underdense amorphous InGaZnO4 of density 5.53 g/cm³, O atom (bonded to 1 In and 2 Ga; 3.46 Å from the defect) at an O vacancy holding one H (charge -1; as H on metal; the missing O was bonded to 4 In; nearest metals In at 1.9 Å, In at 2.0 Å, In at 2.5 Å, In at 2.7 Å and Ga at 3.6 Å); r2SCAN (remark: not checked against measurements; a learned potential made the glass; metals trap two of the electrons, and in HSE06 such forms are almost never as stable as charge +1; includes a lasting rearrangement of the glass; without the cell's charged background, about 0.2 eV higher per unit of positive charge; with the core hole its sign may differ); initial-state O 1s core-level binding energy shift relative to the O average in the defect-free film: 0.46 eV; initial-state O 1s core-level binding energy shift relative to the same atom in the defect-free structure: -0.17 eV